Simulation summary

DFT (r2SCAN) run on Mg3PdIn3Ge2 (space group No. 189) finished: reflectance at 450 nm = 62 %, reflectance at 550 nm = 59 %, reflectance at 633 nm = 67 %, reflectance at 650 nm = 68 %
DFT (r2SCAN) run on MgIn2Sn3 (space group No. 65) finished: reflectance at 450 nm = 79 %, reflectance at 550 nm = 80 %, reflectance at 633 nm = 81 %, reflectance at 650 nm = 80 %
DFT (r2SCAN) run on La4Zn2Ga (space group R-3m) finished: reflectance at 450 nm = 63 %, reflectance at 550 nm = 57 %, reflectance at 633 nm = 60 %, reflectance at 650 nm = 61 %
DFT (r2SCAN) run on La4TiN5 (space group No. 79) finished: reflectance at 450 nm = 27 %, reflectance at 550 nm = 24 %, reflectance at 633 nm = 22 %, reflectance at 650 nm = 22 %
DFT (r2SCAN) run on LaRh4In6 (space group No. 121) finished: reflectance at 450 nm = 47 %, reflectance at 550 nm = 52 %, reflectance at 633 nm = 56 %, reflectance at 650 nm = 56 %
DFT (r2SCAN) run on SmScGe (space group I4/mmm) finished: reflectance at 450 nm = 45 %, reflectance at 550 nm = 48 %, reflectance at 633 nm = 51 %, reflectance at 650 nm = 50 %
DFT (r2SCAN) run on Cr2Ni5Ru (space group No. 71) finished: reflectance at 450 nm = 64 %, reflectance at 550 nm = 64 %, reflectance at 633 nm = 64 %, reflectance at 650 nm = 65 %
DFT (r2SCAN) run on LaScNi4 (space group No. 216) finished: reflectance at 450 nm = 57 %, reflectance at 550 nm = 62 %, reflectance at 633 nm = 64 %, reflectance at 650 nm = 63 %
DFT (r2SCAN) run on tetragonal Ru2Sn3 finished: reflectance at 450 nm = 47 %, reflectance at 550 nm = 49 %, reflectance at 633 nm = 49 %, reflectance at 650 nm = 49 %
DFT (r2SCAN) run on Mg4Au5Sb (space group No. 123) finished: reflectance at 450 nm = 77 %, reflectance at 550 nm = 78 %, reflectance at 633 nm = 80 %, reflectance at 650 nm = 80 %
DFT (r2SCAN) run on VMoIrPt (space group No. 47) finished: reflectance at 450 nm = 62 %, reflectance at 550 nm = 63 %, reflectance at 633 nm = 64 %, reflectance at 650 nm = 63 %
r²SCAN+rVV10 run on La5AuTe4 (space group No. 87) finished: reflectance at 450 nm = 23 %, reflectance at 550 nm = 18 %, reflectance at 633 nm = 27 %, reflectance at 650 nm = 31 %
DFT (r2SCAN) run on Mn2FeCuN (space group No. 123) finished: reflectance at 450 nm = 40 %, reflectance at 550 nm = 46 %, reflectance at 633 nm = 47 %, reflectance at 650 nm = 48 %
DFT (r2SCAN) run on Ni2ZnAl (space group No. 225) finished: reflectance at 450 nm = 36 %, reflectance at 550 nm = 50 %, reflectance at 633 nm = 57 %, reflectance at 650 nm = 58 %
DFT (r2SCAN) run on YAu2Ga (space group No. 166) finished: reflectance at 450 nm = 36 %, reflectance at 550 nm = 70 %, reflectance at 633 nm = 77 %, reflectance at 650 nm = 78 %
DFT (r2SCAN) run on Hf2ZrRu5B2 (space group P4/mbm) finished: reflectance at 450 nm = 55 %, reflectance at 550 nm = 51 %, reflectance at 633 nm = 48 %, reflectance at 650 nm = 48 %
DFT (r2SCAN) run on SrNiPtGa2 (space group No. 129) finished: reflectance at 450 nm = 58 %, reflectance at 550 nm = 61 %, reflectance at 633 nm = 65 %, reflectance at 650 nm = 66 %
DFT (r2SCAN) run on LaCuZn2Al (space group No. 44) finished: reflectance at 450 nm = 58 %, reflectance at 550 nm = 54 %, reflectance at 633 nm = 51 %, reflectance at 650 nm = 51 %
DFT (r2SCAN) run on VPdB (space group No. 63) finished: reflectance at 450 nm = 57 %, reflectance at 550 nm = 62 %, reflectance at 633 nm = 63 %, reflectance at 650 nm = 63 %
DFT (r2SCAN) run on La3Pd4As4 (space group Immm) finished: reflectance at 450 nm = 40 %, reflectance at 550 nm = 44 %, reflectance at 633 nm = 46 %, reflectance at 650 nm = 46 %
DFT (r2SCAN) run on Hf3Ir2Sn3 (space group P-62m) finished: reflectance at 450 nm = 53 %, reflectance at 550 nm = 54 %, reflectance at 633 nm = 55 %, reflectance at 650 nm = 56 %
DFT (r2SCAN) run on SrIrPdGe2 (space group No. 129) finished: reflectance at 450 nm = 42 %, reflectance at 550 nm = 56 %, reflectance at 633 nm = 68 %, reflectance at 650 nm = 69 %
DFT (r2SCAN) run on Nb12Zn3Al (space group No. 47) finished: reflectance at 450 nm = 58 %, reflectance at 550 nm = 60 %, reflectance at 633 nm = 63 %, reflectance at 650 nm = 63 %
DFT (r2SCAN) run on YRhPtIn (space group No. 216) finished: reflectance at 450 nm = 42 %, reflectance at 550 nm = 43 %, reflectance at 633 nm = 48 %, reflectance at 650 nm = 49 %
r²SCAN+rVV10 run on BaCu2InSe4 (space group I-42m) finished: reflectance at 450 nm = 31 %, reflectance at 550 nm = 26 %, reflectance at 633 nm = 28 %, reflectance at 650 nm = 27 %
DFT (r2SCAN) run on Ba3Rh4Ge4 (space group No. 217) finished: reflectance at 450 nm = 44 %, reflectance at 550 nm = 45 %, reflectance at 633 nm = 44 %, reflectance at 650 nm = 44 %
DFT (r2SCAN) run on Ti3PtAl2C (space group Fd-3m) finished: reflectance at 450 nm = 41 %, reflectance at 550 nm = 46 %, reflectance at 633 nm = 54 %, reflectance at 650 nm = 54 %
DFT (r2SCAN) run on MnRu3Al2 (space group No. 65) finished: reflectance at 450 nm = 49 %, reflectance at 550 nm = 45 %, reflectance at 633 nm = 50 %, reflectance at 650 nm = 51 %
DFT (r2SCAN) run on SrMg3Rh (space group No. 221) finished: reflectance at 450 nm = 49 %, reflectance at 550 nm = 46 %, reflectance at 633 nm = 41 %, reflectance at 650 nm = 40 %
DFT (r2SCAN) run on ScGeSe (space group No. 129) finished: reflectance at 450 nm = 42 %, reflectance at 550 nm = 40 %, reflectance at 633 nm = 52 %, reflectance at 650 nm = 53 %
r²SCAN+rVV10 run on NiZrTe2 (space group No. 64) finished: reflectance at 450 nm = 36 %, reflectance at 550 nm = 34 %, reflectance at 633 nm = 38 %, reflectance at 650 nm = 40 %
DFT (r2SCAN) run on Hf3Cu2Al4 (space group No. 12) finished: reflectance at 450 nm = 44 %, reflectance at 550 nm = 46 %, reflectance at 633 nm = 50 %, reflectance at 650 nm = 50 %